Calculated properties

rhombohedral TiVO3 (R3c) was studied in r2SCAN+U with spin-orbit coupling, where its canting angle of the magnetic moments equals 0.48 degrees and its canting-induced net magnetic moment per magnetic atom equals 0.021 Bohr magnetons. Within r2SCAN+U with spin-orbit coupling, tetragonal AgMoF4 (I41md) is found to have a canting angle of the magnetic moments of 0.45 degrees and a canting-induced net magnetic moment per magnetic atom of 0.018 Bohr magnetons.